Calculated properties

ScInN2 (P4/mmm, tetragonal), uniaxial [001] strain of -0.75% | optB88-vdW | theoretical lowest direct bandgap: 0.537 eV
Cd2Hg2S3Se (P3m1, trigonal), under biaxial strain of -1% in the (10-10) plane | DFT-LDA (remark: doubtful: the gap is so narrow that the bands may be crossed or inverted) | theoretical lowest direct bandgap: 0.083 eV
Zr5Al2C3 (R-3m, rhombohedral) | DFT (PBEsol) | volume: 16.2 A^3/atom
TaW (Cmmm) | DFT (PBEsol) (remark: doubtful: it includes the strain energy of another functional's geometry) | relative total energy (P2/m phase taken as zero): -11.90 meV/atom
cupric chromite (Fd-3m, cubic) | DFT-LDA | magnetic moment: 0.71 μ_B/atom [experiment: CuCr2O4 (spinel): saturation moment per atom 0.103 μB (4 K)]
Ga2Al3NP4 (Cm), -1.5% biaxial strain in the (100) plane | DFT (PBEsol) | volume: 17.6 A^3/atom
PdAuSn8 (C222, orthorhombic), strained +1.12% in shear between [001] and [100] | DFT (PBE) | ⟨d_NN⟩: 2.841 angstrom | minimum first-shell coordination distance d_min of Au: 2.902 angstrom | maximum first-shell Au–neighbour separation r_max: 2.939 angstrom
BaSrCuO3 (Imm2), +1% biaxial strain in the (001) plane | DFT (PBE) | energy relative to the unstrained structure: 1.317 meV/atom | mean biaxial stress (tension positive): 1.391 GPa